## Ru(Me-amd)2(CO) adsorbed on Al-terminated RuAl(100), Me-amd: N,N'-dimethylacetamidinate
rev-vdW-DF2 results
d_min(Ru–Al), adsorbate Ru to surface Al: 2.55 Å
d_min(N–Al), adsorbate N to surface Al: 1.97 Å
longest intra-adsorbate C-N bond length: 1.48 Å
length of the C–C bond in the adsorbed state: 1.51 Å
longest intra-adsorbate Ru-N bond length: 2.44 Å
longest intra-adsorbate Ru-C bond length: 2.12 Å